DFT results

1. SrCaLi2P2 [No. 164]: HSE06 computed min. direct gap 2.230 eV
2. Al3PAs2 [No. 25], fixed Ga3PAs2 cell: N12 computed min. direct gap 1.443 eV
3. BaCaZnTe3 [No. 63]: DD-PBE0 computed min. direct gap 2.461 eV
4. ScCuTe2 [R3m]: r2SCAN0 (remark: doubtful: the step to a band edge, which was taken from another method's bands, may not hold here) computed min. direct gap 2.248 eV
5. Ag2GaAlS4 [I-4]: HSE06 computed min. direct gap 2.737 eV, hole eff. mass (directional harmonic avg.) 0.733 m_e
6. double perovskite barium magnesium tungstate [No. 225]: M06 computed min. direct gap 5.281 eV
7. RuPSe [No. 14], (001) biaxial strain, ε_∥ = +2.25%, ε_⊥ = 0: MN12-SX computed min. direct gap 1.509 eV
8. K5H4F [No. 166]: HSE06 computed min. direct gap 4.746 eV
9. Ga2SeS [No. 156], uniaxially strained by +1.5% along [1-100]: LDA computed min. direct gap 0.947 eV
10. Pb3Zn2S2Se3 [No. 160], fixed Pb3Sn2S2Se3 cell: LC-ωPBE computed min. direct gap 4.775 eV
11. CTGS (Ca3Ga3Si2TaO14): LDA computed min. direct gap 4.073 eV
12. HfSnS4 [P3m1], +4.5% uniaxial strain along [1-100], other dimensions held: HSE06+D3 computed min. direct gap 2.701 eV, strain energy per atom 18.26 meV atom⁻¹, axial stress under uniaxial loading (tensile positive) 5.494 GPa
13. SrPb5Te6 [No. 12], fixed SrSn5Te6 cell: HSE06 computed min. direct gap 1.428 eV
14. KNaMg2P2 [No. 99]: PBEsol computed min. direct gap 1.459 eV
15. Sr2AuAs [R-3m]: PBEsol0 computed min. direct gap 1.439 eV
16. Mo3S4SeTe [No. 8], under an applied pressure of 2 GPa: MGGAC computed min. direct gap 1.391 eV
17. KRhS2 [P-3m1]: B1WC computed min. direct gap 2.385 eV
18. CaZn4Te5 [I-4m2]: HSE06 computed min. direct gap 2.156 eV
19. CdZn3Se2Te2 [No. 6], (010) biaxial strain, ε_∥ = -3.6%, ε_⊥ = 0: DD-r2SCANH computed min. direct gap 1.943 eV
20. ICl3 (iodine trichloride) [No. 2], under an applied pressure of 6 GPa: rVV10 computed min. direct gap 1.105 eV
21. RbCuSe [No. 187]: PBEsol (remark: doubtful: the gap is so narrow that the bands may be crossed or inverted) computed min. direct gap 0.220 eV
22. Ba2MgSe2Cl2 [No. 139]: BLYP computed min. direct gap 2.413 eV
23. Al2PSb [No. 160]: LDA computed min. direct gap 0.466 eV
24. Ga2AlBN4 [No. 111], [100]–[001] shear strain: +2.25%: SCAN+rVV10 computed min. direct gap 3.281 eV